| Formula | Symmetry | Method | Mean atomic volume [Å^3/atom] |
|---|---|---|---|
| rhombohedral La₃N₂ | R-3m, No. 166 | vdW-DF3-opt1 | 22.4 |
| monoclinic CsHS₃ | P2₁, No. 4 | PBEsol | 26.7 |